First-principles data

At the ωB97M-V/SMD//B3LYP-D4 with 12 explicit outer waters and a learned potential's vibrations level, the aqueous conversion of [In(C6H5O7)(H2O)4] (capped octahedral, singlet, ligand bound by 1 alcohol O and 2 carboxyl O, protonated at carboxyl O) to [In(C6H5O7)(H2O)3] (octahedral, singlet, ligand bound by 1 alcohol O and 2 carboxyl O, protonated at carboxyl O) (balanced by liquid water; ligand, in any protonation state: citrate) (remark: not checked against measurements; unsure by about 10 kJ/mol) shows a standard Gibbs energy change at 25 °C of 14.0 kJ/mol.